Simulation summary

crystal & space group & case & method & remark & result & experiment \\
\hline
CoN & F-43m & - & TM & - & average volume per atom 9 A^3/atom & - \\
ordered In$_{0.2}$Ga$_{0.8}$P$_{0.4}$As$_{0.6}$ & R3m & (0001)-plane biaxial strain: +2.4% & r2SCANh & - & average volume per atom 24 A^3/atom & - \\
Li$_{2}$PbGeS$_{4}$ & I$\bar{4}$2m & under uniaxial strain of -2.4% in the [001] direction & HLE16 & - & computed band gap E$_{g}$ 3.0 eV & unstrained Li2PbGeS4 (tetragonal, I-42m): band gap = 2.41 eV \\
Sc2GeMoO8 & I-4 & - & PBEsol & doubtful & directional harmonic mean hole mass ⟨1/m$_{h}$*⟩⁻¹ 2.449 mₑ & - \\